Formula  Symmetry  System  lab value  Method  Remark  Result
CaInB₂O₆  R3̄, no. 148  carbon replacing boron (CB), 1 in every 8 substituted  -  DFT (PBEsol)  -  density of states within about 0.4 eV of the Fermi level 0.411 states/eV per atom
Hf₃Zr₃CoSb₂  P6̄2m, no. 189  -  -  hybrid DFT (HSE06)  -  density of states within about 0.4 eV of the Fermi level 0.535 states/eV per atom
TiCoSn  Pnma, no. 62  cadmium replacing tin (CdSn), 1 in every 8 substituted  -  HISS  doubtful: the average over energy may be far from the value at the Fermi level itself, and can even change the other way  density of states within about 0.4 eV of the Fermi level 0.355 states/eV per atom
Ti₃Mn₈Al  P3m1, no. 156  zirconium replacing titanium (ZrTi) (next to 3 Al, 12 Mn and 1 Ti), 1 in every 9 substituted  -  DFT (PBEsol)  -  density of states within about 0.4 eV of the Fermi level 1.141 states/eV per atom
Zr₂Ni₄GaSb  P3̄m1, no. 164  neutral gallium-site vacancy (VGa), 32-site supercell  -  HISS  -  density of states within about 0.4 eV of the Fermi level 0.402 states/eV per atom
CeRuSiH  P4/nmm  neutral Ce vacancy, 32-atom cell  -  DFT (r2SCAN)  -  density of states within about 0.4 eV of the Fermi level 0.836 states/eV per atom; spin polarisation near the Fermi level 54.45 %; net spin moment of the cell 4.52 μB; largest spin moment on one atom 0.747 μB
La₄Pt₃Cu  Pmm2, no. 25  -  -  HSE03  -  density of states within about 0.4 eV of the Fermi level 0.711 states/eV per atom
T′-phase La₂CuO₄  -  gold replacing copper (AuCu), 1 in every 5 substituted  -  hybrid DFT (HSE06)  -  density of states within about 0.4 eV of the Fermi level 0.085 states/eV per atom
Nb₂MoReSe₈  Pmm2, no. 25  -  -  DFT (LDA)  -  density of states within about 0.4 eV of the Fermi level 0.548 states/eV per atom
Sc₂GeTe  R3̄m, no. 166  neutral oxygen interstitial (Oᵢ), 28-site supercell  -  DFT (PBEsol)  -  density of states within about 0.4 eV of the Fermi level 0.257 states/eV per atom
Au₃Ag₇Zn  P3, no. 143  -  -  HISS  doubtful  density of states within about 0.4 eV of the Fermi level 0.196 states/eV per atom
Hf₂GeAs₃  P4̄m2, no. 115  neutral arsenic-site vacancy (VAs) (5-fold site), 24-site supercell  -  AM05  -  density of states within about 0.4 eV of the Fermi level 0.325 states/eV per atom
V3W3N4  P4mm  neutral N vacancy (site 1 of 4), 40-atom cell  -  v2-sregTM  -  density of states within about 0.4 eV of the Fermi level 0.508 states/eV per atom
EuRhAl₄Si₂  P4/mmm, no. 123  neutral rhodium antisite on the silicon site (RhSi), 32-site supercell  -  hybrid DFT (HSE06)  -  density of states within about 0.4 eV of the Fermi level 0.255 states/eV per atom; spin polarisation near the Fermi level 3.59 %; net spin moment of the cell 27.88 μB; largest spin moment on one atom 6.909 μB
Sc₃P₂Bi  P6₃/mmc, no. 194  titanium replacing scandium (TiSc) (3-fold site), 1 in every 18 substituted  -  hybrid DFT (HSE06)  -  density of states within about 0.4 eV of the Fermi level 0.313 states/eV per atom
Sc₂Co₃Sn₂  Cm, no. 8  -  -  DFT (PBEsol)  -  density of states within about 0.4 eV of the Fermi level 0.820 states/eV per atom
BaYCu2Ge2  P-3m1  Rb substituting for Ba, 1 in 4  -  SG4  -  density of states within about 0.4 eV of the Fermi level 0.404 states/eV per atom
Ba₃RuCu₂O₉  P3̄m1, no. 164  neutral copper-site vacancy (VCu), 30-site supercell  -  DFT (PBEsol)  -  density of states within about 0.4 eV of the Fermi level 0.566 states/eV per atom; largest spin moment on one atom 0.633 μB
RuRhAl₁₂  Amm2, no. 38  neutral nitrogen interstitial (Nᵢ), 28-site supercell  -  DFT (LDA)  -  density of states within about 0.4 eV of the Fermi level 0.292 states/eV per atom
Cr3Si-type Mo₃Si  -  copper replacing molybdenum (CuMo), 1 in every 24 substituted  -  hybrid DFT (HSE06)  -  density of states within about 0.4 eV of the Fermi level 0.385 states/eV per atom
Ca₂Zn₄Ga₃Si  P4̄m2, no. 115  aluminum replacing zinc (AlZn) (site 3 of 3), 1 in every 12 substituted  -  hybrid DFT (HSE06)  -  density of states within about 0.4 eV of the Fermi level 0.269 states/eV per atom
SrAu₂Ga₂  Cmme, no. 67  -  -  DFT (PBEsol)  -  density of states within about 0.4 eV of the Fermi level 0.433 states/eV per atom
Mg₁₄YSn  Amm2, no. 38  silver replacing magnesium (AgMg) (site 4 of 7), 1 in every 42 substituted  -  r²SCAN+D3(BJ)-ATM  -  density of states within about 0.4 eV of the Fermi level 0.426 states/eV per atom
CdO  Fm-3m  As substituting for Cd, 1 in 16  -  hybrid DFT (HSE06)  -  density of states within about 0.4 eV of the Fermi level 0.043 states/eV per atom
TaWS₂Te₂  P6̄m2, no. 187  -  -  rev-vdW-DF2  doubtful: a reported test of magnetic order or of stability may not show what is said of it  density of states within about 0.4 eV of the Fermi level 0.646 states/eV per atom
CoPt₃  P6̄m2, no. 187  -  CoPt3 (Cu3Au type, Pm-3m): ordered moment 1.64 μB (for Co, atomically ordered)  DFT (LDA)  -  density of states within about 0.4 eV of the Fermi level 1.227 states/eV per atom; spin polarisation near the Fermi level -39.52 %; largest spin moment on one atom 1.971 μB
Zr₂NiSi₃  Fmmm, no. 69  tantalum replacing zirconium (TaZr) (next to 2 Ni and 10 Si), 1 in every 8 substituted  -  r²SCAN+SOC  -  density of states within about 0.4 eV of the Fermi level 0.274 states/eV per atom
Co₃PdNi₄  Pmm2, no. 25  -  -  DFT (r2SCAN)  -  density of states within about 0.4 eV of the Fermi level 0.994 states/eV per atom; spin polarisation near the Fermi level -72.76 %; largest spin moment on one atom 2.037 μB
TiNb3  Fm-3m  neutral Nb vacancy (next to 4 Nb and 4 Ti), 32-atom cell  -  DFT (PBEsol)  -  density of states within about 0.4 eV of the Fermi level 1.508 states/eV per atom
Ba3Bi4O12  Im-3  neutral Ba vacancy, 38-atom cell  -  DFT (r2SCAN)  -  density of states within about 0.4 eV of the Fermi level 0.090 states/eV per atom
Sc6Al2N  Fm-3m  neutral Sc vacancy, 36-atom cell  -  optB88-vdW  -  density of states within about 0.4 eV of the Fermi level 0.846 states/eV per atom
TaPtTe₅  Cmcm, no. 63  neutral hydrogen interstitial (Hᵢ), 42-site supercell  -  optB88-vdW  -  density of states within about 0.4 eV of the Fermi level 0.279 states/eV per atom